According to vdW-DF-cx, Ni_Pt in orthorhombic Mg-Rh-Pt compound Mg5Rh2Pt in Pbam (on 1 of 4 sublattice sites) (remark: doubtful: it includes the strain energy of another functional's geometry) has a ΔE_sub of 1.54 eV.

At the AM05 level, Te substituting for B in V3B2 in P4/mbm (1 in 12) (remark: doubtful: it includes the strain energy of another functional's geometry) shows a ΔE_sub of 5.46 eV.

According to MS-B86bl, Pt_Pd in tetragonal V-Pd-Ag compound VPd2Ag in P4/mmm (on 1 of 16 sublattice sites) (remark: doubtful: it includes the strain energy of another functional's geometry) has a ΔE_sub of -0.44 eV.

According to SevenNet-l3i5 (machine-learned potential), B_C in hexagonal zirconium titanium carbide Zr2TiC in P-6m2 (on 1 of 8 sublattice sites) has a ΔE_sub of 1.13 eV.

At the GGA-PBEsol level, Cd_Al in tetragonal lithium copper aluminum selenide LiCuAl2Se4 in I-42m (on 1 of 8 sublattice sites) shows a ΔE_sub of 1.50 eV.

At the optB88-vdW level, Mn_Ge in orthorhombic Cd2GeAs4 in Pnma (on 1 of 4 sublattice sites) (remark: doubtful: it includes the strain energy of another functional's geometry) shows a ΔE_sub of 1.11 eV.

According to SevenNet-0 (machine-learned potential), Hg_Zn (next to 8 Hf, 1 Pt and 5 Zn) in tetragonal Hf-Pt-Zn compound Hf5PtZn4 in P4/mmm (on 1 of 16 sublattice sites) (remark: doubtful: it relaxed to a cell whose proportions differ from the given one's by over 8%) has a ΔE_sub of 0.61 eV.

At the HSE level, Hf_Cu (site 2 of 2) in kesterite Cu2ZnGeTe4 (on 1 of 8 sublattice sites) (remark: doubtful: it includes the strain energy of another functional's geometry) shows a ΔE_sub of 0.69 eV.

At the r²SCAN level, Al_Mg in orthorhombic MgZn3Si2O8 in Imm2 (on 1 of 4 sublattice sites) shows a ΔE_sub of 1.83 eV.

According to r2SCAN+rVV10, Sb_Se in monoclinic Ag2CdSiS3Se in Cm (on 1 of 4 sublattice sites) (remark: doubtful: it includes the strain energy of another functional's geometry) has a ΔE_sub of 1.83 eV.

According to r2SCAN+D3(BJ), Se_S (site 3 of 4) in hexagonal tantalum niobium tungsten sulfide TaNb2WS8 in P-6m2 (on 1 of 32 sublattice sites) (remark: doubtful: the cells may differ in a second way, such as a distortion that only some of them made, so their differences needn't come from the stated change) has a ΔE_sub of 0.44 eV.

According to PET-OMat-S (machine-learned potential), Cs_K in monoclinic KH3O2 in P2_1/c (on 1 of 8 sublattice sites) has a ΔE_sub of 0.26 eV.

According to mBEEF, Ta_In in chalcopyrite AgInS2 (on 1 of 8 sublattice sites) (remark: doubtful: it includes the strain energy of another functional's geometry) has a ΔE_sub of 1.09 eV.

At the r2SCAN+SOC level, Pb_In (site 1 of 2) in trigonal yttrium indium oxide Y9In3O2 in P-3m1 (on 1 of 6 sublattice sites) (remark: doubtful: it includes the strain energy of another functional's geometry) shows a ΔE_sub of 0.18 eV.

According to MS-B86bl, In substituting for Al in Ca2Rh3Al in R-3m (1 in 4) (remark: doubtful: it includes the strain energy of another functional's geometry) has a ΔE_sub of 0.75 eV.

According to r2SCAN+rVV10, Mg_In (site 2 of 2) in monoclinic scandium indium nitride ScIn2N3 in Cc (on 1 of 12 sublattice sites) has a ΔE_sub of 0.31 eV.